Calculated properties

crystal & symmetry & method & shear modulus [GPa] & Young's modulus [GPa] \\
\hline
RhSbTh & F$\bar{4}$3m & DFT (r2SCAN) & 47 & 125 \\
Ag$_5$Yb & F$\bar{4}$3m & DFT (r2SCAN) & 26 & 70.6 \\